Computed values

boron carbide (B13C2) (+1.5% biaxial strain in the (10-10) plane) was studied in r2SCAN+rVV10, where its calculated band gap equals 0.00 eV.

Gd2CuHgAl6 in P4mm was studied in PBE+U, where its lattice constant a equals 4.205 Å and its lattice constant c equals 11.18 Å.

Co in Cmcm was studied in PBEsol, where its density equals 8.901 g/cm³, its mean distance to the nearest neighbour equals 2.369 Å, its lattice constant a equals 2.425 Å, its lattice constant b equals 7.491 Å, its lattice constant c equals 2.421 Å and its shortest distance from Co to another atom equals 2.369 Å. Experiment gives Co (hexagonal, P63/mmc) a density of 8.9 g/cm³ (298 K).

YGa5N6 in P-3m1 was studied in PBE0@PBE, where its calculated band gap equals 2.44 eV.